DFT results

PBEsol predicts that NaAlSi in P6_3/mmc, no. 194 has a computed band gap of 0.41 eV. As measured, NaAlSi (P4/nmm) has a band gap of 0 eV (a metal, no gap).

r²SCAN+rVV10 gives In5NSb4 in I-4, no. 82 a computed band gap of 0.00 eV.